First-principles data

Crystal & Symmetry & System & Functional & Remark & E$_{surf}$ with the bulk solid and H$_2$ molecules as reference states [J/m2] \\
\hline
ordered Ge$_{0.25}$Si$_{0.75}$ & C2/m & (001) slab, 13.4 Å slab, dangling bonds saturated with H & r²SCAN & doubtful: it includes the strain energy of another functional's geometry & 0.508 \\
BC8 silicon & - & (110) slab, 9.3 Å slab, dangling bonds saturated with H & GGA-PBEsol & - & 0.168 \\
SnGe & P-6m2 & (0001) surface, 21.6 Å film, hydrogen-capped & PET-OMAD-S (machine-learned potential) & - & 0.437 \\
ordered Si$_{0.5}$Ge$_{0.25}$Sn$_{0.25}$ & R3m & (11$\bar{2}$0) slab, 6.1 Å slab, dangling bonds saturated with H & LDA & doubtful: it includes the strain energy of another functional's geometry & 0.084 \\
diamond-cubic Ge & Fd-3m & (001) surface, 10.0 Å film, hydrogen-capped & SevenNet-l3i5 (machine-learned potential) & - & 0.703 \\
SiGe & Imm2 & (100) surface, 5.9 Å film, hydrogen-capped & PET-OMat-S (machine-learned potential) & - & 0.160 \\
gray tin (tin) & - & (111) slab, 7.6 Å slab, dangling bonds saturated with H & r²SCAN & - & 0.402 \\
GeSi5 & Imm2 & (010) surface, 5.8 Å film, hydrogen-capped & GGA-PBE & - & 0.089 \\
3C-silicon carbide & - & (110) slab, 6.1 Å slab, dangling bonds saturated with H & LDA & - & -0.175 \\
SnSi$_2$Ge$_3$ & Imm2 & (010) slab, 12.1 Å slab, dangling bonds saturated with H & GGA-PBEsol & - & 0.256 \\
SnGe$_2$ & P3m1 & (11$\bar{2}$0) slab, 8.5 Å slab, dangling bonds saturated with H & r²SCAN & doubtful: it includes the strain energy of another functional's geometry & 0.350 \\
diamond (carbon) & - & (111) slab, 6.2 Å slab, dangling bonds saturated with H & r²SCAN & doubtful: it includes the strain energy of another functional's geometry & -0.943 \\
Ge3Sn & P-3m1 & (10-10) surface, 10.8 Å film, hydrogen-capped & PBE+D3(BJ) & doubtful: it includes the strain energy of another functional's geometry & 0.485 \\
Si3Ge2Sn & P3m1 & (11-20) surface, 4.0 Å film, hydrogen-capped & GGA-PBEsol & - & 0.224 \\
ordered Sn$_{0.25}$Si$_{0.75}$ & P2/m & (100) slab, 22.8 Å slab, dangling bonds saturated with H & SCAN & doubtful: it includes the strain energy of another functional's geometry & 0.211 \\